Simulation summary

orthorhombic CaGePRu$_{2}$ (space group Fmm2, no. 42) | DFT-r2SCAN | density: 6.779 g/cm³ | mean distance to the nearest neighbour: 2.507 Å | mean distance from P to its 5 nearest neighbours: 2.374 Å
CdGaAlSSe3 (space group P1), +2% biaxial strain in the (001) plane | DFT-HSE06 | lowest optical phonon at the zone centre (negative if imaginary): 66.20 cm⁻¹
hexagonal Pt$_{6}$TiW (space group P-6m2, no. 187) | DFT (LDA) | formation energy: -0.58 eV/atom
monoclinic Br$_{2}$O$_{2}$Sr$_{2}$Zn (space group C2/m, no. 12) | MACE-MPA-0 (machine-learned potential) | volume: 22.4 Å³/atom
trigonal MoS$_{2}$Te$_{2}$Ti (space group P3m1, no. 156) | PBEsol+DMFT | calculated band gap: 0.00 eV
rhombohedral As$_{5}$Ga$_{3}$In$_{4}$P$_{2}$ (space group R3m, no. 160) | DFT-r2SCAN (remark: without LO-TO splitting) | highest zone-center phonon: 335 cm-1
rhombohedral B$_{2}$CaHfO$_{6}$ (space group R-3c, no. 167) | SCAN+rVV10 | formation energy: -3.30 eV/atom
Ca3MnCuO5 (space group Imm2) | MACE-MPA-0 (machine-learned potential) | highest zone-centre vibration of the computed cell: 581.7 cm⁻¹ | energy of mixing from Ca3Cu2O5 and Ca3Mn2O5 in the Immm structure: -14.98 meV/atom